DFT results

4H-SiC, magnesium-on-silicon substitution paired with a vanadium-on-silicon substitution, 4H polytype, charge -2, spin 1/2, on the quasi-cubic site of Si and the quasi-cubic site of Si, about C1 symmetry, nucleus: V with 4 C at 1.85 to 2.01 Å, part of the defect and with the most spin / PBEsol on HSE06 geometries (remark: transition-metal guests' couplings missed their lab check; the orbital term is left out, and may be large) / isotropic ⁵¹V hyperfine coupling a: -61.1 MHz / axial ⁵¹V hyperfine coupling b (A∥ = a + 2b): -79.7 MHz